DFT results

HSE06+rVV10 on r2SCAN+rVV10 geometries run on lone Co atom on a substrate-free pristine 1H-WSe₂ single layer (remark: the same calculation in r2SCAN+rVV10 missed its lab check) finished: binding energy (at its deepest site, against the free atom, positive if bound) = 0.79 eV, energy relative to the free atom (at the transition state for passing through) = 0.36 eV